DFT results

- bare W(110), surface W atom (bonded to 10 W, and to N of the adsorbate; 0.1 Å above the adsorbate-free surface's top heavy atom; one of 3 alike) beside intact adsorbed benzotriazole, coverage 0.88 per nm²: RPBE ΔSCF on r2SCAN+rVV10 geometries (remark: its lab check passed, but had no case like this) W 4f7/2 BE (vs. E$_F$, one-point calibration to experiment) 31.33 eV, W 4f7/2 BE shift from the substrate signal -0.06 eV